Simulation summary

β-Si3N4(0001) (θ_F = 6.0 nm⁻², θ_NH = 6.0 nm⁻²), etch step (*N)2SiF2 + Cl(g) → (*N)SiClF2 + *N• (Cl• breaking the Si-N back bond, from the Si side; once the site has reacted with 1 HF; the site also has a dative bond to *NH2), surface unit cell of 1.50 nm² | r2SCAN+rVV10 (remark: the saddle covers only a later part of the step; the saddle may be that of another motion) | Si-Cl distance at the transition state (a bond that the reaction forms): 2.08 Å | Si-N distance at the transition state (a bond that the reaction breaks): 2.84 Å | lower bound on the transition state's imaginary frequency: 31 cm-1